According to MACE-MPA-0 (machine-learned potential), Cl4CsK2Tl (space group P2/m, #10) (+2.4% equibiaxial strain in (001), other strain components zero) has an elastic strain energy of 4.927 meV per atom and a mean biaxial stress (tension positive) of 0.854 GPa. According to PBEsol, BiIn4Sb3 (space group I4mm, #107) (at a pressure of 0.5 GPa) (remark: doubtful: it relaxed to a cell whose proportions differ from the given one's by over 8%; without LO-TO splitting) has a highest phonon wavenumber at q = 0 (without LO–TO splitting) of 142 1/cm. At the HSE06 level, HfSi2Ta2Zr (space group Fmm2, #42) shows a computed band-gap energy of 0.00 eV. At the PBEsol level, ZrTi2Pt3Si3 (space group P3m1) (remark: without LO-TO splitting) shows a highest phonon wavenumber at q = 0 (without LO–TO splitting) of 332 1/cm.